Simulation summary

perturbation theory (r2SCAN) predicts that CsInSb2As2 in C2 (temperature: 600, bands: hse06, carriers: electrons, doping: 19) has an ε_inf specified in the AMSET settings of 8.7. HSE06 gives CsAl(CN2)2 in P4122 a calculated smallest valence-to-conduction band separation at the same k-point of 5.25 eV. r2SCAN+U with the gap of HSE06, with independent particles gives Ti2O2Te in I4/mmm a thin-film extinction coefficient (k) at λ = 365 nm of 1.55 and a film refractive index at 365 nm of 3.54. r2SCAN predicts that Zn4As2Br3 in Pa-3 has a formation energy per atom of -0.63 eV atom⁻¹. r2SCAN+rVV10 gives SbOF in P4/nmm a calculated smallest valence-to-conduction band separation at the same k-point of 3.70 eV. r2SCAN predicts that BeB2 in Cmcm has a shear modulus of 170 GPa and a tensile modulus of 386 GPa. Experimentally, BeB2 (phase not stated) has a shear modulus of 154 GPa (ceramic, contains small amount of Be2B, density 2.25 g/cm3). r2SCAN gives Fe3CoAs4 in Pm a formation energy per atom of -0.11 eV atom⁻¹. r2SCAN gives Ag6Zn2Si in P-62m a net spin moment of 0.00 μB/atom. perturbation theory (r2SCAN) gives α-As2Te3 in C2/m (temperature: 600, bands: hse06, carriers: electrons, doping: 19) an ε_inf specified in the AMSET settings of 29.6. r2SCAN predicts that LaCuAsO in P4/nmm has a volume of 18.0 A^3/atom. r2SCAN predicts that Ga3SiAs3 in R3 has a net spin moment of 0.00 μB/atom. r2SCAN predicts that HfB in Cmcm has a shear modulus of 176 GPa and a tensile modulus of 410 GPa. r2SCAN+rVV10 gives Ac4Bi2O3 in P42/nnm (remark: the magnetic order is undecided) a net spin moment of 0.07 μB/atom. r2SCAN gives Lu2Hf5N8 in I4/mmm a shear modulus of 170 GPa and a tensile modulus of 408 GPa. r2SCAN predicts that MgSiN2 in Pna21 has an ε∞ of 4.06, a min. optical phonon freq. (Γ point) of 141 cm⁻¹ and a highest phonon frequency at Γ with the non-analytical term correction of 1046 cm⁻¹. r2SCAN gives MgHf3N4 in P63/mmc a shear modulus of 167 GPa and a tensile modulus of 403 GPa. r2SCAN predicts that PbMg2O4 in Imma has a net spin moment of 0.00 μB/atom. Boltzmann equation in r2SCAN+rVV10 gives MgZn3S4 in I-42m (temperature: 300) an average lattice thermal conductivity at 300 K (r2SCAN+rVV10) of 19.8 W/(m·K), a lattice thermal conductivity along the least conductive direction at 300 K (BTE, r2SCAN) of 19.55 W/(m·K), an anisotropy factor κ_lat(max)/κ_lat(min) at T = 300 K from the BTE with the r2SCAN meta-GGA of 1.02, a ⟨Γ/ω⟩ (phonon BTE, r2SCAN, 300 K) of 1.38 % and a coherence fraction κC/(κP + κC) at 300 K from r2SCAN BTE calculations of 0.80 %. r2SCAN predicts that Heusler Co2FeSi has a volume of 11.0 A^3/atom. r2SCAN gives Sr2CaGa8 in Immm a net spin moment of 0.00 μB/atom. PBEsol gives MgTi4N4 in I4/mmm a shear modulus of 140 GPa and a tensile modulus of 343 GPa. r2SCAN predicts that Nd7Cu8O16 in I4/mmm has a polarization-dependent reflectance difference (633 nm) of 6 points, an avg. imaginary dielectric constant from band-to-band transitions (800–2500 nm) of 2.8, a ⟨σ_abs⟩/V over the 700–1350 nm band for a small sphere in H₂O of 24.3 μm² per μm³ and a ⟨σ_abs⟩/V over the 400–700 nm band for a small sphere in H₂O of 10.6 μm² per μm³. r2SCAN+U, Reuss's bound at 300 K predicts that CaMn4O5 in R-3m has a r2SCAN+U Reuss bulk modulus BR at 300 K of 142.2 GPa. r2SCAN predicts that CdAsP in I212121 has a crystal density of 5.06 g/cm³, an energy relative to competing phases of 30 meV/atom and a cohesive energy of 2.59 eV atom⁻¹.